{"compound": "m-HfO2", "system": "F_i–H_i pair, charge +1, spin 1/2, about C1 symmetry, nucleus: O with 1 F at 2.12 Å, 3 Hf at 2.17 to 2.22 Å and 1 O at 2.23 Å, with the most spin", "method": "hybrid DFT (HSE06)", "¹⁷O principal hyperfine coupling constant (smallest in magnitude) [MHz]": 49.0, "intermediate-magnitude principal value of the ¹⁷O hyperfine tensor [MHz]": 49.4, "¹⁷O principal hyperfine coupling constant (largest in magnitude) [MHz]": -296, "A_iso^core(¹⁷O) [MHz]": 98.6}